Simulation summary

Q: What does r²SCAN give for monoclinic BaIn$_{11}$Mg in C2/m?
A: The resistivity–mean free path product along the worst axis is 16.3 ×10⁻¹⁶ Ω m².

Task: estimate the r²SCAN result for monoclinic Ga$_6$Pt$_3$Sr in P2$_1$/m.
Answer: resistivity–mean free path product along the worst axis 33.1 ×10⁻¹⁶ Ω m²

Q: What does r²SCAN give for hexagonal Al$_3$RhZr$_2$ in P6$_3$/mmc?
A: The resistivity–mean free path product along the worst axis is 24.9 ×10⁻¹⁶ Ω m² and the degree of spin polarization of the current is 9 %.

Task: estimate the r²SCAN result for orthorhombic Ca$_5$Sn$_2$ in Cccm.
Answer: resistivity–mean free path product along the worst axis 366 ×10⁻¹⁶ Ω m²